Simulation summary

LDA run on Mn2AuSi (P4/mmm, No. 123) finished: magnetic moment = 0.00 Bohr magnetons per atom